Computed values

r2SCAN ΔSCF predicts that an In atom (with a share of the trapped electrons; neighbours O at 2.14, 2.19, 2.30, 2.31 and 2.33 Å; nearest metal Ga at 2.73 Å; 1.95 Å from the defect) at an O vacancy holding one H (charge -1; as H on metal; the missing O was bonded to 2 In and 1 Ga; nearest metals Ga at 1.6 Å, In at 1.9 Å, In at 2.4 Å, In at 3.1 Å and Ga at 3.1 Å) in amorphous InGaO_x (In/Ga = 2/1) (remark: not checked against measurements; a learned potential made the glass; metals trap two of the electrons, and in HSE06 such forms are almost never as stable as charge +1; without the cell's charged background, about 0.2 eV higher per unit of positive charge) has a ΔBE(In 3d) relative to the In mean in the defect-free film of -0.35 eV.
DFT (PBEsol) predicts that an interstitial Br atom (Brᵢ) in B1 N1 (space group F4̄3m, cubic) (most stable configuration on the diffusion path) (remark: a rival form or path lies close; not checked against measurements) has a lowest eigenvalue of the elastic dipole tensor in charge state -1, with the Fermi level at the VBM (positive for lattice expansion) of 38.5 eV, a middle of the three eigenvalues of the elastic dipole P, charge state q = -1, Fermi level pinned at the VBM, P > 0 for expansion of 54.8 eV and a largest principal elastic dipole component, q = -1, Fermi level referenced to and set at the VBM (positive sign for lattice dilation) of 98.7 eV.
TASK on r2SCAN geometries predicts that CdS:In (wurtzite, P6₃mc) with In replacing 1.39% of the Cd atoms (2.8×10²⁰ cm⁻³) (periodic doping, neutral charge state, lattice vectors held at pristine r2SCAN+rVV10 values, SOC off) (remark: not checked against measurements) has a Fermi level position above the CBM (pristine host, same electron density, compensating jellium) of 0.574 eV.
DD-r2SCAN predicts that N on O's site next to N on O's site in monoclinic HfO2 (space group P21/c) (on the O site with 4 Hf neighbours at a mean 2.20 Å and the O site with 4 Hf neighbours at a mean 2.20 Å, net spin 1 μB at charge -1 and 0 μB at charge -2, in a metastable form at charge -2) (remark: one charge is never the lowest (negative U); the pair isn't bound at some charges; such barriers missed their lab check, and real ones can be far lower) has a classical activation energy for electron capture at charge -1, from the CC diagram of 1.58 eV and an electron capture barrier from Marcus theory (initial charge state -1) of 1.99 eV.
optB88-vdW//rev-vdW-DF2 predicts that AlCl* on Al/Co-terminated CoAl(110) precovered with 5.5 P*/nm² (in-plane cell area 0.91 nm²) (remark: the same calculation in rev-vdW-DF2 missed its lab check on clean surfaces) has a ΔE_ads (negative for stable adsorption) of -2.75 eV and an adsorption energy difference from the bare surface (positive if weaker) of 0.17 eV.
ωB97M-V/SMD//B3LYP-D4 gives the SiF₃-N(SiH₃)₂ + H2O reaction in aqueous solution (Si–N cleavage, silicon nitride cluster model) (associative reaction in pure water with 6 more waters included explicitly) (remark: this method missed its lab check; the vibrations don't confirm a saddle; ωB97M-V's Si-N barriers are far below those from measured etch rates) a ΔG‡ at 25 °C (maximum rise in G from the reactants or any prior minimum) of 33.4 kJ/mol and a log₁₀(k_TST/s⁻¹) per bond (pure H₂O, 25 °C) of 6.9.
PBEsol on HSE06 geometries gives a complex of a substitutional Au dopant and a substitutional S dopant (Au_{Si}–S_{Si}) in diamond cubic Si (charge 0, spin 1/2, about Cs symmetry, nucleus: Si with 4 Si at 2.32 to 2.36 Å, 3.83 Å from the atom with the most spin, mean of 2 alike) (remark: the isotropic part lacks core polarization) a ²⁹Si isotropic hyperfine coupling constant of -19.9 MHz and a ²⁹Si anisotropic hyperfine parameter b (with A∥ = a + 2b) of -2.27 MHz.
ωB97M-V/C-PCM//B3LYP-D4 predicts that NH₃-assisted hydrolysis of the Si–O bond in the silicon oxynitride cluster model Si(NH₂)₂(OH)-OSiH₃ in aqueous solution (extra explicit waters: 3, etchant: 1 M, mechanism: associative, path: alternative to the lowest found) (remark: this method missed its lab check) has a ΔG‡ at 25 °C (maximum rise in G from the reactants or any prior minimum) of 74.0 kJ/mol.